First-principles data

Calculations on an O atom (bonded to 1 In, 1 Ga and 1 Zn at 1.82 to 2.13 Å) in amorphous InGaZnO4 (a-InGaZnO4) (pristine, quenched model 4) with r²SCAN with semicore states (remark: such values missed their lab check; a learned potential made the glass) yield a quadrupole coupling C_Q of ¹⁷O of 5.10 MHz.